optB88-vdW//rev-vdW-DF2 predicts that the *Al(CH3CH(CH2)CH3)3 + *TiBr4 → *Al(CH3CH(CH2)CH3)3Br + *TiBr3 step over the Al-terminated γ-TiAl (110) facet (remark: the same calculation in rev-vdW-DF2 missed its lab check; the saddle is only one stage's, and another may be higher; DFT didn't follow the whole path) has an activation energy relative to the separately adsorbed reactants of 0.38 eV.
rev-vdW-DF2 gives the surface reaction CH3CCH2(ads) + O(ads) → CH3CCH(ads) + OH(ads) on W(110) (remark: this method missed its lab check; a lower path, on which other bonds change too, may exist) an activation energy relative to the separately adsorbed reactants of 1.32 eV.
optB88-vdW//rev-vdW-DF2 predicts that the conversion of surface-bound RuF5 and Si(CH3)3 into surface-bound RuF4 and SiF(CH3)3 on Ru(0001) (remark: the same calculation in rev-vdW-DF2 missed its lab check; a lower minimum lies just before the saddle; further bonds break past the saddle) has an activation energy relative to the separately adsorbed reactants of 0.40 eV.
RPBE//rev-vdW-DF2 predicts that the surface reaction SiCl_ads + H_ads → HCl_ads + Si_ads on Cu(111) (remark: only an estimate, as no saddle converged) has an activation energy relative to the separately adsorbed reactants of 1.60 eV.
r²SCAN+rVV10//rev-vdW-DF2 gives the step in which adsorbed NbCl5 and adsorbed SiI3 react to give adsorbed NbCl4 and adsorbed SiClI3 on Si-terminated NbSi2(10-12) (remark: the same calculation in rev-vdW-DF2 missed its lab check; a lower path, on which other bonds change too, may exist; further bonds break past the saddle) an activation energy relative to the separately adsorbed reactants of 1.15 eV.
r²SCAN+rVV10//rev-vdW-DF2 gives MoBr4* + SiH3* → MoBr3* + SiH3Br* on tetragonal MoSi2(112) (Si termination) (remark: the same calculation in rev-vdW-DF2 missed its lab check; only an estimate, as no saddle converged) an activation energy relative to the separately adsorbed reactants of 0.32 eV.
optB88-vdW//rev-vdW-DF2 gives the conversion of surface-bound MoO2Br2 and SiH3 into surface-bound MoO2Br and SiH3Br on Mo(111) (remark: the same calculation in rev-vdW-DF2 missed its lab check; only an estimate, as no saddle converged) an activation energy relative to the separately adsorbed reactants of 2.03 eV.
r²SCAN+rVV10//rev-vdW-DF2 gives the reaction CCHCHCHCHC* + O* → CCHCHCCHC* + OH* on Rh(111) (remark: the same calculation in rev-vdW-DF2 missed its lab check; the slab's lower magnetic state isn't used) an activation energy relative to the separately adsorbed reactants of 1.50 eV.
rev-vdW-DF2 gives the reaction Ir(hfac)(CO)2* + O* → Ir(CO)2* + CF3C(O)2CHC(CF3)O* on Ir(111) (hfac: hexafluoroacetylacetonate) (remark: this method missed its lab check; only an estimate, as no saddle converged) an activation energy relative to the separately adsorbed reactants of 2.22 eV.
rev-vdW-DF2 predicts that the reaction of adsorbed HI with adsorbed O to give adsorbed OH and adsorbed I on the Si-terminated (10-12) surface of TaSi2 (remark: this method missed its lab check; the surface itself rearranges) has an activation energy relative to the separately adsorbed reactants of 0.04 eV.
optB88-vdW//rev-vdW-DF2 predicts that the surface step Al(C2H5)2* + CoCl2* → Al(C2H5)2Cl* + CoCl* on the Al/Co-terminated (110) face of CoAl (remark: the same calculation in rev-vdW-DF2 missed its lab check; the saddle has no imaginary mode on a rigid slab; close to its periodic image, so may depend on the cell's size; the saddle is only one stage's, and another may be higher; the barrier may be too low, as DFT didn't follow the whole path; DFT didn't follow the whole path) has an activation energy relative to the separately adsorbed reactants of 0.35 eV.
optB88-vdW//rev-vdW-DF2 gives MoNF4* + H* → MoNF3* + HF* on the Mo/N-terminated β-Mo2N(001) surface (remark: the same calculation in rev-vdW-DF2 missed its lab check) an activation energy relative to the separately adsorbed reactants of 1.60 eV.
r²SCAN+rVV10//rev-vdW-DF2 predicts that the reaction Ni(CH2CHCH2)2* + H* → Ni(CH2CHCH2)* + CH3CHCH2* on Ni-terminated δ-Ni2Si(100) (axes b < a < c) (remark: the same calculation in rev-vdW-DF2 missed its lab check; the barrier may be far too high, as the path may not begin at the reactant's lowest pose) has an activation energy relative to the separately adsorbed reactants of 0.74 eV.
rev-vdW-DF2 predicts that the conversion of IrH(PF3)4* + H* into Ir(PF3)4* + H2* on the Si-terminated IrSi(011) slab (bulk cell with b < a < c) (remark: this method missed its lab check) has an activation energy relative to the separately adsorbed reactants of 0.98 eV.
RPBE//rev-vdW-DF2 gives the reaction WCl2* + H* → WCl* + HCl* on Si-terminated tetragonal WSi2(112) an activation energy relative to the separately adsorbed reactants of 1.59 eV.
r²SCAN+rVV10//rev-vdW-DF2 predicts that the reaction H2* + F* → HF* + H* on Si/Ti-terminated C54-TiSi2(131) (axes a < b < c) (remark: the same calculation in rev-vdW-DF2 missed its lab check) has an activation energy relative to the separately adsorbed reactants of 1.52 eV.
r²SCAN+rVV10//rev-vdW-DF2 predicts that the reaction TiCl4* + AlH2* → AlH2Cl* + TiCl3* on Al-terminated Al3Ti(110) (remark: the same calculation in rev-vdW-DF2 missed its lab check; may include the slab's own magnetism) has an activation energy relative to the separately adsorbed reactants of 0.30 eV.
rev-vdW-DF2 gives the reaction dmap* + CH3OH* → Hdmap* + CH3O* on Ni(111) (Hdmap: 1-dimethylamino-2-propanol, dmap: 1-dimethylamino-2-propoxide) (remark: this method missed its lab check) an activation energy relative to the separately adsorbed reactants of 0.47 eV.
optB88-vdW//rev-vdW-DF2 gives the elementary step NH2(ads) + O(ads) → NH(ads) + OH(ads) on θ-CuAl2(001) with Al termination (remark: the same calculation in rev-vdW-DF2 missed its lab check; the saddle has no imaginary mode on a rigid slab) an activation energy relative to the separately adsorbed reactants of 1.27 eV.
r²SCAN+rVV10//rev-vdW-DF2 predicts that the reaction Al(N(CH3)2)* + H* → Al* + HN(CH3)2* on Al/Rh-terminated RhAl(110) (remark: the same calculation in rev-vdW-DF2 missed its lab check; the saddle is only one stage's, and another may be higher; DFT didn't follow the whole path) has an activation energy relative to the separately adsorbed reactants of 1.31 eV.
optB88-vdW//rev-vdW-DF2 gives the step in which adsorbed Ta(CH3)3Cl and adsorbed Al(CH3)2Cl2 react to give adsorbed Ta(CH3)4Cl and adsorbed Al(CH3)Cl2 on Al-terminated Al3Ta(110) (remark: the same calculation in rev-vdW-DF2 missed its lab check; the saddle is only one stage's, and another may be higher; DFT didn't follow the whole path) an activation energy relative to the separately adsorbed reactants of 1.91 eV.
rev-vdW-DF2 predicts that Al(CH3CH(CH2)CH3)2 + ScCl3 → Al(CH3CH(CH2)CH3)2Cl + ScCl2 (all species adsorbed, Al3Sc(111), Al/Sc termination) (remark: this method missed its lab check) has an activation energy relative to the separately adsorbed reactants of 1.05 eV.
r²SCAN+rVV10//rev-vdW-DF2 predicts that the surface reaction SiCl_ads + H_ads → HCl_ads + Si_ads on Co(0001) (remark: the same calculation in rev-vdW-DF2 missed its lab check; the path may rise further; only an estimate, as no saddle converged) has an activation energy relative to the separately adsorbed reactants of 2.96 eV.
RPBE//rev-vdW-DF2 gives the step in which adsorbed MoBr4 and adsorbed SiH3 react to give adsorbed MoBr3 and adsorbed SiH3Br on Si-terminated Mo3Si(110) (remark: only an estimate, as no saddle converged) an activation energy relative to the separately adsorbed reactants of 0.79 eV.
rev-vdW-DF2 predicts that the reaction HCl* + O* → OH* + Cl* on Ni/Si-terminated NiSi(111) precovered with 10.4 O per nm² (1.16 nm² cell) (remark: this method missed its lab check on clean surfaces' barriers; the surface itself rearranges; the layer rearranges into a lower form than its reference; the layer has a lower arrangement that the search missed; the layer rearranges into a higher form than its reference, and a lower one may exist; the search may have missed a lower arrangement of the layer; may include a further rebuilding of the surface; the top lies below the separated reactants or products) has an activation energy relative to the separately adsorbed reactants of -0.08 eV.